First-principles data

- Tl₂MnCl₂Br₄ (space group I4/mmm, No. 139), neutral vacant Br site, 36-atom supercell: r²SCAN+rVV10 net μ_spin per cell 13 μB, maximum local spin moment 3.682 μB
- In₄AlP₃As₂ (space group Imm2, No. 44), neutral vacant P site (next to 2 Al and 2 In), 30-atom supercell: DFT-LDA (remark: doubtful) net μ_spin per cell 0.444 μB, maximum local spin moment 0.172 μB
- SrCaTi₂O₆ (space group Pmc2₁, No. 26), P substitutional on O (site 4 of 4), 1/24 substitution: GGA-PBEsol net μ_spin per cell 1 μB, maximum local spin moment 0.396 μB
- Ra₂IrNiO₆ (space group Fm3̄m, No. 225), Cu substitutional on Ni, 1/4 substitution: r²SCAN (remark: doubtful: the moment doesn't fit the electron count, so bands are partly filled on this k-mesh) net μ_spin per cell 18.81 μB, maximum local spin moment 1.750 μB
- HfPt₂S₃Se₃, N substitutional on S (site 2 of 3) in a sheet, 1/9 substitution: r²SCAN+rVV10 net μ_spin per cell 1 μB, maximum local spin moment 0.707 μB
- wurtzite BP, neutral vacant B site, 36-atom supercell: PBEsol+D3(BJ) (remark: doubtful: the moment doesn't fit the electron count, so bands are partly filled on this k-mesh) net μ_spin per cell 0.636 μB, maximum local spin moment 0.205 μB
- InGa₅Al₂N₈ (space group C222, No. 21), neutral vacant Ga site (site 2 of 3), 32-atom supercell: GGA-PBEsol net μ_spin per cell 3 μB, maximum local spin moment 0.491 μB
- H₂MnOCl₂ (space group Pnma, No. 62), N substitutional on O, 1/8 substitution: r²SCAN+rVV10 net μ_spin per cell 39 μB, maximum local spin moment 4.345 μB
- L21 Co₂FeAl, Pb substitutional on Co, 1/16 substitution: MGGAC (remark: doubtful) net μ_spin per cell 43.6 μB
- Ba₃NiO₄ (space group R3̄c, No. 167), Al substitutional on Ni, 1/4 substitution: AK13 net μ_spin per cell 4.995 μB, maximum local spin moment 1.314 μB
- ordered HfS₀.₅Se₁.₅ (space group P3m1, No. 156), neutral vacant S site, 24-atom supercell: revTPSS (remark: doubtful: the moment doesn't fit the electron count, so bands are partly filled on this k-mesh) net μ_spin per cell 1.739 μB, maximum local spin moment 0.238 μB
- Li₇VN₄ (space group P4₂/nmc, No. 137), neutral vacant Li site (next to 5 Li, 4 N and 1 V), 48-atom supercell: GGA-PBEsol (remark: doubtful) net μ_spin per cell 0.337 μB, maximum local spin moment 0.064 μB
- Ba3InSe4Cl (space group I4/mcm), neutral Li interstitial, 36-atom cell: r²SCAN net μ_spin per cell 1 μB, maximum local spin moment 0.171 μB
- Ba₂SrAl₂As₄ (space group P1̄, No. 2), neutral vacant Al site, 36-atom supercell: r²SCAN (remark: doubtful) net μ_spin per cell 0.497 μB, maximum local spin moment 0.055 μB
- PbN3Cl (space group P21/m), neutral N vacancy (site 1 of 3), 40-atom cell: mBEEF net μ_spin per cell 1 μB, maximum local spin moment 0.272 μB
- akimotoite (MgSiO₃) (space group R3̄, No. 148), Ir substitutional on Si, 1/14 substitution: GGA-PBEsol net μ_spin per cell 1 μB, maximum local spin moment 0.511 μB
- hexagonal YGaO3 (space group P63cm), C substituting for Ga, 1 in 6: PBE0 (remark: doubtful) net μ_spin per cell 0.500 μB, maximum local spin moment 0.085 μB
- SrYBS₄ (space group P2₁/m, No. 11), neutral S on the B site, 28-atom supercell: r²SCAN+D3(BJ)-ATM net μ_spin per cell 1 μB, maximum local spin moment 0.210 μB
- ScBi₂SbSe₆, As substitutional on Se (site 2 of 6) in a sheet, 1/24 substitution: HSE (remark: doubtful) net μ_spin per cell 0.500 μB, maximum local spin moment 0.079 μB
- ilmenite NiTiO3 (space group R-3), Ta substituting for Ni, 1 in 8: rVV10+U (remark: not the ground state) net μ_spin per cell 11 μB, maximum local spin moment 1.805 μB
- YMnPt6 (space group P4/mmm), neutral Pt vacancy (next to 2 Mn, 8 Pt and 2 Y), 32-atom cell: r²SCAN (remark: doubtful) net μ_spin per cell 17.83 μB
- CSiO₄ (space group P2₁, No. 4), Al substitutional on C, 1/4 substitution: r²SCAN net μ_spin per cell 1 μB, maximum local spin moment 0.211 μB
- ZnVO₃ (space group Cmcm, No. 63), N substitutional on O (4-fold site), 1/18 substitution: PBEsol+SOC net μ_spin per cell 4.998 μB, maximum local spin moment 0.979 μB, largest absolute orbital contribution to an atom's magnetic moment 0.024 μB
- Cu₂MoO₅ (space group C2/m, No. 12), neutral vacant O site (4-fold site), 32-atom supercell: r²SCAN net μ_spin per cell 6 μB, maximum local spin moment 0.646 μB